Calculated properties

ZrMoS₄ (P-3m1), substitutional Br impurity at the S site (Br_S) (site 4 of 4), 1 out of 32 by rVV10 => density of states N(E) averaged over approximately E_F ± 0.4 eV 0.338 states/eV per atom
CsTcF₆ (R-3m) by DFT-r2SCAN (remark: doubtful: the average over energy may be far from the value at the Fermi level itself, and can even change the other way) => density of states N(E) averaged over approximately E_F ± 0.4 eV 1.044 states/eV per atom
Si₇C (Pm), substitutional P impurity at the Si site (P_Si) (site 5 of 7), P doping level: 3.57% by HISS => density of states N(E) averaged over approximately E_F ± 0.4 eV 0.116 states/eV per atom
Au₁₂Ag₃Ga (P4/mmm) by DFT-PBEsol => density of states N(E) averaged over approximately E_F ± 0.4 eV 0.318 states/eV per atom
Zr₂Zn₃Al₃ (Pmmm), neutral antisite Zr on the Zn sublattice (Zr_Zn) (next to 4 Al, 4 Zn and 4 Zr), 32-atom supercell by r2SCAN+SOC => density of states N(E) averaged over approximately E_F ± 0.4 eV 0.349 states/eV per atom
Y3CuO (Cmcm), neutral Cu vacancy, 30-atom cell by BEEF-vdW => density of states N(E) averaged over approximately E_F ± 0.4 eV 0.836 states/eV per atom
Hf4Ru7Ge6 (Im-3m), neutral Ru vacancy (12-fold site), 34-atom cell by DFT-r2SCAN => density of states N(E) averaged over approximately E_F ± 0.4 eV 0.516 states/eV per atom
Zr₂NbMo₃N₆ (P312) by TPSS => density of states N(E) averaged over approximately E_F ± 0.4 eV 0.389 states/eV per atom
ZrTaV₄ (F-43m) by optB88-vdW => density of states N(E) averaged over approximately E_F ± 0.4 eV 1.563 states/eV per atom
Ta₂AlC MAX phase, substitutional Mg impurity at the Al site (Mg_Al), 1 out of 8 by DFT-PBEsol => density of states N(E) averaged over approximately E_F ± 0.4 eV 0.315 states/eV per atom
Ti2ZnAl (P4/mmm) by r2SCAN+D3(BJ)-ATM => density of states N(E) averaged over approximately E_F ± 0.4 eV 0.869 states/eV per atom
Sr₂NiCuSb₂ (P-6m2), neutral Sb monovacancy (V_Sb) (next to 3 Cu), 24-atom supercell by BEEF-vdW (remark: doubtful) => density of states N(E) averaged over approximately E_F ± 0.4 eV 0.488 states/eV per atom